DFT results

Within vdW-DF-C09, GaAl2C (space group P63/mmc) is found to have a formation energy from the elements of 0.0 eV atom⁻¹. VNb2S3Se3 (space group P3m1) was studied in LDA (remark: doubtful: it includes the strain energy of another functional's geometry), where its formation energy from the elements equals -1.0 eV atom⁻¹. Within r2SCAN, Ti2WAl2 (space group P4/mbm) is found to have a formation energy from the elements of -0.2 eV atom⁻¹. Within PBEsol, Cd5Se4Te (space group I4/mmm) is found to have a formation energy from the elements of -0.4 eV atom⁻¹. Within PBEsol, In5N3Sb2 (space group R3m) is found to have a formation energy from the elements of 0.1 eV atom⁻¹. Pd3TaTeSe7 (space group Pm) was studied in r2SCAN+D3(BJ), where its formation energy from the elements equals -0.4 eV atom⁻¹. Ni2BrCl3 (space group P-1) (P-1 site ordering, fraction of unlike pairs = 50%) was studied in r2SCAN+rVV10, where its formation energy from the elements equals -0.7 eV atom⁻¹. Rh5PtAl6 (space group Cmmm) was studied in PBEsol, where its formation energy from the elements equals -1.1 eV atom⁻¹. Within rVV10, WC (space group P4/nmm) is found to have a formation energy from the elements of 0.3 eV atom⁻¹. In experiments on WC (P-6m2), the formation enthalpy is -38.07 kJ/mol, or -0.1973 eV/atom (298 K). Within r2SCAN+rVV10, CoNi2In (space group I-4m2) (remark: doubtful: it includes the strain energy of another functional's geometry) is found to have a formation energy from the elements of 0.1 eV atom⁻¹. GaAl3P2As2 (space group C2) was studied in PBEsol, where its formation energy from the elements equals -0.5 eV atom⁻¹. Within LDA, Ni5PbGe (space group P4/mmm) is found to have a formation energy from the elements of -0.1 eV atom⁻¹.